compound	symmetry	case	functional	remark	result
HZO (HfZrO4)	Cmmm	K substitutional on Zr	DFT-r2SCAN	this charge state isn't settled	distance from the K atom to its nearest neighbour, O (charge +1) 2.35 Å; displacement of the K atom from the lattice site (charge +1) 0.41 Å; distance from the K atom to its nearest neighbour, O (charge -2) 2.34 Å; displacement of the K atom from the lattice site (charge -2) 0.30 Å
Aurivillius-phase strontium bismuth tantalate	Cmc2_1	K interstitial defect	DFT-HSE06	-	distance from the K atom to its nearest neighbour, O (charge +1) 2.54 Å
tetragonal hafnium oxide	-	K interstitial defect	DD-RSH-CAM	this charge state isn't settled	distance from the K atom to its nearest neighbour, O (charge +1) 2.31 Å; distance from the K atom to its nearest neighbour, O (charge 0) 2.32 Å; distance from the K atom to its nearest neighbour, O (charge -2) 2.34 Å
alpha-tellurium dioxide	P4_12_12	K interstitial defect	DFT-r2SCAN	this charge state isn't settled	distance from the K atom to its nearest neighbour, O (charge +1) 2.39 Å; distance from the K atom to its nearest neighbour, O (charge 0) 2.41 Å
wurtzite beryllium oxide	-	K interstitial defect	DD-RSH-CAM	-	distance from the K atom to its nearest neighbour, O (charge +1) 2.10 Å